First-principles data

## GaP (space group F-43m) doped with 3.9×10²⁰ cm⁻³ Ge occupying 1.56% of the P sublattice, neutral dopants arranged periodically, fixed undoped r2SCAN cell, without spin-orbit interaction
DFT-r2SCAN results
remark: not checked against measurements
shift of the lowest VBM sublevel (doped − undoped): -0.308 eV
weight of the lowest split VBM level in the spectral function: 21 %
change in energy with doping of the next-to-lowest level arising from valence band edge splitting: 0.145 eV
Bloch spectral weight of the second level of the split VBM in order of increasing energy: 78 %

## AlAs (F-43m) with Cd on 1.56% of the Al sites (3.4×10²⁰ cm⁻³), periodic array of neutral dopants, at the undoped r2SCAN lattice, no spin-orbit coupling
DFT-r2SCAN results
remark: not checked against measurements; its carriers are neither clearly free nor bound; the valence band edge is ill-defined
shift of the lowest VBM sublevel (doped − undoped): -0.202 eV
weight of the lowest split VBM level in the spectral function: 26 %
change in energy with doping of the next-to-lowest level arising from valence band edge splitting: 0.114 eV
Bloch spectral weight of the second level of the split VBM in order of increasing energy: 72 %

## Zn2SnO4 (P4122) with Al on 12.5% of the Zn sites (3.1×10²¹ cm⁻³), periodic array of neutral dopants, site beside 6 O, at the undoped r2SCAN lattice, no spin-orbit coupling
DFT-r2SCAN results
remark: not checked against measurements; the valence band edge is ill-defined
shift of the lowest VBM sublevel (doped − undoped): -1.587 eV
weight of the lowest split VBM level in the spectral function: 9 %
change in energy with doping of the next-to-lowest level arising from valence band edge splitting: -0.095 eV
Bloch spectral weight of the second level of the split VBM in order of increasing energy: 48 %
doping-induced shift of the third-lowest split valence band edge level: 0.071 eV
percentage spectral weight of the third-lowest split VBM level: 26 %

## InAlP2 (P-4m2) with C on 3.12% of the In sites (3.4×10²⁰ cm⁻³), ordered alloy, periodic array of neutral dopants, at the undoped r2SCAN lattice, site symmetry m, no spin-orbit coupling
DFT-r2SCAN results
remark: not checked against measurements; another form is close in energy, and other methods may prefer it
doping-induced shift of the lowest level of the split valence band edge (majority spin): -0.199 eV
spectral weight of the lowest majority-spin VBM-derived level: 7 %
ΔE_VBM (doped − undoped, 2nd-lowest sublevel, maj. spin): -0.003 eV
VBM spectral weight in the second lowest of its split levels (majority spin): 47 %
energy shift on doping of the third-lowest valence-band-edge state, majority spin: 0.037 eV
SW of the third-lowest valence-band-edge sublevel, majority spin: 29 %

## Si-doped GaAlAs2 (P-4m2, 1.4×10²¹ cm⁻³, 6.25% of As sites substituted), ordered alloy, periodically repeated neutral dopants, lattice constants fixed at the undoped r2SCAN values, no SOC
LAK on r2SCAN geometries results
remark: not checked against measurements
shift of the lowest VBM sublevel (doped − undoped): -0.669 eV
weight of the lowest split VBM level in the spectral function: 8 %
change in energy with doping of the next-to-lowest level arising from valence band edge splitting: 0.190 eV
Bloch spectral weight of the second level of the split VBM in order of increasing energy: 46 %
doping-induced shift of the third-lowest split valence band edge level: 0.241 eV
percentage spectral weight of the third-lowest split VBM level: 45 %

## 3C-SiC (F-43m) containing 1.5×10²¹ cm⁻³ of substitutional Zn_C (3.12% of the C sublattice), neutral dopants arranged periodically, fixed undoped r2SCAN cell, without spin-orbit interaction
DFT-r2SCAN results
remark: not checked against measurements; the valence band edge is ill-defined
doping-induced shift of the lowest level of the split valence band edge (majority spin): -0.275 eV
spectral weight of the lowest majority-spin VBM-derived level: 77 %
ΔE_VBM (doped − undoped, 2nd-lowest sublevel, maj. spin): 1.434 eV
VBM spectral weight in the second lowest of its split levels (majority spin): 19 %

## 2H-MoS2 (P63/mmc) substitutionally doped with titanium to 3.7×10²⁰ cm⁻³ (2% of the molybdenum sites), layered bulk, periodic dopants (q = 0), undoped r2SCAN+rVV10 cell, w/o SOC
r2SCAN on r2SCAN+rVV10 geometries results
remark: not checked against measurements; its carriers just fill a band of the ordered array, and might be free in a random alloy
shift of the lowest VBM sublevel (doped − undoped): -0.434 eV
weight of the lowest split VBM level in the spectral function: 12 %
change in energy with doping of the next-to-lowest level arising from valence band edge splitting: 0.098 eV
Bloch spectral weight of the second level of the split VBM in order of increasing energy: 87 %

## Sb-doped GaN (P63mc, 6.25% of N sites substituted, 2.7×10²¹ cm⁻³), neutral dopants arranged periodically, fixed undoped r2SCAN cell, without spin-orbit interaction
HSE06 on r2SCAN geometries results
remark: not checked against measurements; the valence band edge is ill-defined
shift of the lowest VBM sublevel (doped − undoped): -0.220 eV
weight of the lowest split VBM level in the spectral function: 65 %
change in energy with doping of the next-to-lowest level arising from valence band edge splitting: 2.306 eV
Bloch spectral weight of the second level of the split VBM in order of increasing energy: 17 %

## SiGe (F-43m) at 6.25% O occupancy of the Si site (1.5×10²¹ O atoms per cm³), ordered alloy, periodic array of neutral dopants, at the undoped r2SCAN lattice, site symmetry mm2, no spin-orbit coupling
TASK on r2SCAN geometries results
remark: not checked against measurements; the host is distorted throughout the cell; another form is close in energy, and other methods may prefer it
shift of the lowest VBM sublevel (doped − undoped): -0.392 eV
weight of the lowest split VBM level in the spectral function: 15 %
change in energy with doping of the next-to-lowest level arising from valence band edge splitting: -0.328 eV
Bloch spectral weight of the second level of the split VBM in order of increasing energy: 27 %
doping-induced shift of the third-lowest split valence band edge level: 0.034 eV
percentage spectral weight of the third-lowest split VBM level: 28 %

## 3C-SiC (F-43m) with Mg on 3.12% of the Si sites (1.5×10²¹ cm⁻³), periodic array of neutral dopants, at the undoped r2SCAN lattice, no spin-orbit coupling
LAK on r2SCAN geometries results
remark: not checked against measurements; its carriers are neither clearly free nor bound; the valence band edge is ill-defined
doping-induced energy shift of the lowest VBM sublevel, minority spin: -0.221 eV
share of the valence-band-edge spectral weight in its lowest-energy split component (minority spin): 62 %
ΔE_VBM (doped − undoped, 2nd-lowest sublevel, minority spin): 0.624 eV
minority-spin spectral weight of the second-lowest level of the split valence band edge: 36 %

## 3C-SiC (F-43m) containing 1.5×10²¹ cm⁻³ of substitutional Zn_Si (3.12% of the Si sublattice), neutral dopants arranged periodically, fixed undoped r2SCAN cell, without spin-orbit interaction
TASK on r2SCAN geometries results
remark: not checked against measurements; its carriers are neither clearly free nor bound; the valence band edge is ill-defined
doping-induced energy shift of the lowest VBM sublevel, minority spin: -0.277 eV
share of the valence-band-edge spectral weight in its lowest-energy split component (minority spin): 54 %
ΔE_VBM (doped − undoped, 2nd-lowest sublevel, minority spin): 0.607 eV
minority-spin spectral weight of the second-lowest level of the split valence band edge: 42 %

## c-SrTiO3:Cl (Pm-3m) with Cl_O on 2.08% of O sites, 1.0×10²¹ cm⁻³, neutral dopants arranged periodically, fixed undoped r2SCAN cell, without spin-orbit interaction
HSE06 on r2SCAN geometries results
remark: not checked against measurements; forms that distort the whole host were lower
shift of the lowest VBM sublevel (doped − undoped): -0.082 eV
weight of the lowest split VBM level in the spectral function: 62 %
change in energy with doping of the next-to-lowest level arising from valence band edge splitting: 0.002 eV
Bloch spectral weight of the second level of the split VBM in order of increasing energy: 33 %

## AlAs (F-43m) with Si on 1.56% of the As sites (3.4×10²⁰ cm⁻³), periodic array of neutral dopants, at the undoped r2SCAN lattice, no spin-orbit coupling
LAK on r2SCAN geometries results
remark: not checked against measurements; its carriers are neither clearly free nor bound; the valence band edge is ill-defined
shift of the lowest VBM sublevel (doped − undoped): -0.203 eV
weight of the lowest split VBM level in the spectral function: 25 %
change in energy with doping of the next-to-lowest level arising from valence band edge splitting: 0.127 eV
Bloch spectral weight of the second level of the split VBM in order of increasing energy: 74 %

## 4H-SiC (P63mc) with Cd on 6.25% of the C sites (3.0×10²¹ cm⁻³), periodic array of neutral dopants, site beside 4 Si (hexagonal), at the undoped r2SCAN lattice, site symmetry 3m, no spin-orbit coupling
LAK on r2SCAN geometries results
remark: not checked against measurements; the structure may be peculiar to so small a cell; another form is close in energy, and other methods may prefer it
shift of the lowest VBM sublevel (doped − undoped): -0.254 eV
weight of the lowest split VBM level in the spectral function: 71 %
change in energy with doping of the next-to-lowest level arising from valence band edge splitting: 4.299 eV
Bloch spectral weight of the second level of the split VBM in order of increasing energy: 8 %

## SiGe (space group F-43m) doped with 7.3×10²⁰ cm⁻³ Mg occupying 3.12% of the Si sublattice, ordered alloy, periodically repeated neutral dopants, lattice constants fixed at the undoped r2SCAN values, no SOC
DFT-r2SCAN results
remark: not checked against measurements
doping-induced energy shift of the lowest VBM sublevel, minority spin: -0.543 eV
share of the valence-band-edge spectral weight in its lowest-energy split component (minority spin): 23 %
ΔE_VBM (doped − undoped, 2nd-lowest sublevel, minority spin): 0.281 eV
minority-spin spectral weight of the second-lowest level of the split valence band edge: 75 %

## Al-doped MgZnO2 (Pmc2₁), 12.5% Al_Zn, 2.6×10²¹ cm⁻³, ordered alloy, periodically repeated neutral dopants, lattice constants fixed at the undoped r2SCAN values, no SOC
DFT-r2SCAN results
remark: not checked against measurements
shift of the lowest VBM sublevel (doped − undoped): -0.511 eV
weight of the lowest split VBM level in the spectral function: 10 %
change in energy with doping of the next-to-lowest level arising from valence band edge splitting: -0.060 eV
Bloch spectral weight of the second level of the split VBM in order of increasing energy: 73 %